DFT results

[r²SCAN+U] V2MnK3O8 (C2/m, #12), element: O: energy to create one oxygen vacancy on a crystal facet = 3.93 eV
[r²SCAN+U] Al4Mn13Bi2Si2O28 (C2/m, #12): energy to create one oxygen vacancy on a crystal facet = 5.78 eV
[r²SCAN+U] MnMgSi2O6 (C2/c, #15): energy to create one oxygen vacancy on a crystal facet = 5.46 eV
[r²SCAN+U] VSbO5 (C2/c, #15): energy to create one oxygen vacancy on a crystal facet = 3.06 eV
[r2SCAN] CsZn4B3O9 (P2/c, #13): energy to create one oxygen vacancy on a crystal facet = 4.48 eV
[r²SCAN+U] Ta2Mn4O9 (P-3c1, #165): energy to create one oxygen vacancy on a crystal facet = 5.62 eV
[r2SCAN] BiSrO3 (P21/c, #14): energy to create one oxygen vacancy on a crystal facet = 0.67 eV
[r²SCAN+U] Ba3V4O13 (C2/c): energy to create one oxygen vacancy on a crystal facet = 4.12 eV
[r²SCAN+U] M-type hexaferrite BaFe12O19: energy to create one oxygen vacancy on a crystal facet = 0.87 eV
[r2SCAN] Li3FeAl2O6 (C2/m): energy to create one oxygen vacancy on a crystal facet = 4.04 eV